{"compound": "cubic Cu3AuH", "space_group": "#221", "method": "r2SCAN meta-GGA", "formation energy [eV/atom]": 0.0}
{"compound": "wurtzite AlP", "method": "HSE06 hybrid DFT", "theoretical least direct gap [eV]": 3.24, "experiment": "AlP (zincblende, F-43m): smallest direct gap = 3.62 eV (298 K)"}